S substituting for O (4-fold site) in TiTa3O6 (R-3) (1 in 24) was studied in HSE (remark: doubtful: it includes the strain energy of another functional's geometry), where its substitution energy E_sub equals 3.39 eV.
monoclinic Pt5Sn(100) (C2/m) (8.3 Å thick film) was studied in r²SCAN, where its surface energy per unit area equals 1.81 J m-2.